Computed values

compound  symmetry  system  functional  remark  result
Al₂AsGa₂N₂P  Amm2  superlattice with 1/1 periodicity  MS1  -  cell volume per atom 15.7 Å³/atom
Al₂BiP  R3̄m  -  rMS-RPBEl  -  DOS near E_F (about ±0.4 eV) 0.377 states/eV per atom
Fe₈HfTiZn₂  P4̄m2  superlattice with 1/1 periodicity  DFT (r2SCAN)  doubtful: differences from other cells or methods may come from unequal k-meshes, smearings or other settings  net magnetization 1.12 μB per atom
Al₆NbTa  P4/nmm  superlattice with 2/2 periodicity  PET-OMAD-S (machine-learned potential)  -  K_0 119 GPa